Simulation summary

[DFT (r2SCAN)] Si3H, ultrathin sheet: ionization potential = 4.77 eV
[DFT (r2SCAN)] HfSe2, ultrathin sheet: ionization potential = 5.95 eV
[DFT-PBEsol] HfZrSnSe6, ultrathin sheet, biaxially strained in plane by +4.5%: ionization potential = 6.09 eV
[LAK] Bi5SbS9, ultrathin sheet, biaxially strained in plane by +3%: ionization potential = 6.54 eV
[DFT (r2SCAN)] InS, ultrathin sheet, using the InSe cell parameters: ionization potential = 6.36 eV
[PBE+D3(BJ)] BiInSb2Te6, sheet (remark: doubtful): ionization potential = 4.90 eV
[PW91] SiPH6F, ultrathin sheet (remark: doubtful): ionization potential = 6.60 eV
[HSE06@PBE] ordered SnS1.5Se0.5, ultrathin sheet (remark: doubtful): ionization potential = 6.68 eV
[HSE06@PBE] GaTe, ultrathin sheet: ionization potential = 5.67 eV
[DFT (LDA)] CdCl2, ultrathin sheet, +1% in-plane uniaxial strain perpendicular to the shortest lattice vector: ionization potential = 8.15 eV
[PBEsol+SOC] GeSe, ultrathin sheet, biaxially strained in plane by +3%: ionization potential = 4.77 eV
[DFT-PBE] Ge2PBr, ultrathin sheet, biaxially strained in plane by -1.2%: ionization potential = 5.48 eV
[DFT (r2SCAN)] SnPtS2Se2, ultrathin sheet: ionization potential = 6.29 eV
[PBE0@PBE] Bi2Te3, ultrathin sheet, biaxially strained in plane by -1%: ionization potential = 5.97 eV
[DFT-PBEsol] BN, sheet, +2.4% biaxial strain in its plane: ionization potential = 5.99 eV
[HSE06@PBE] ordered HfS1.5Se0.5, ultrathin sheet: ionization potential = 6.43 eV
[DFT-PBE] YCl3, ultrathin sheet, biaxially strained in plane by +0.75%: ionization potential = 8.39 eV
[DFT (r2SCAN)] H4MgCdO4, ultrathin sheet, biaxially strained in plane by +1%: ionization potential = 4.49 eV
[DFT-PBEsol] SnS, sheet: ionization potential = 4.46 eV
[DFT-PBE] Bi2Te2S, ultrathin sheet, uniaxial Δa/a_0 = +2.4%, with a the shortest lattice vector: ionization potential = 5.52 eV
[HSE06@PBE] BiInSe3, sheet (remark: doubtful): ionization potential = 6.55 eV
[DFT-PBE] MgO, sheet: ionization potential = 4.92 eV
[RPBE] ordered MoSe0.5Te1.5, ultrathin sheet (remark: doubtful): ionization potential = 4.72 eV
[HSE06@PBE] WSeTe, ultrathin sheet (remark: doubtful): ionization potential = 5.46 eV
[DFT-PBE] Sb2Te3, sheet: ionization potential = 4.80 eV
[hybrid DFT (HSE06)] ordered In0.5Ga0.5S, ultrathin sheet, biaxially strained in plane by -1% (remark: doubtful): ionization potential = 7.18 eV
[DFT-PBEsol] In2Ga2S3Te, ultrathin sheet: ionization potential = 5.36 eV
[DFT-PBE] HfS2, sheet: ionization potential = 6.42 eV
[DFT-PBE] GeAs2STe3, ultrathin sheet (remark: doubtful): ionization potential = 4.77 eV
[DFT-PBE] BiGe2SbS5, sheet (remark: doubtful): ionization potential = 5.68 eV
[hybrid DFT (HSE06)] SnS2, ultrathin sheet: ionization potential = 7.42 eV
[revPBE] Sn2GeCdO4, sheet, on the lattice of Sn2GeZnO4 (remark: doubtful): ionization potential = 4.26 eV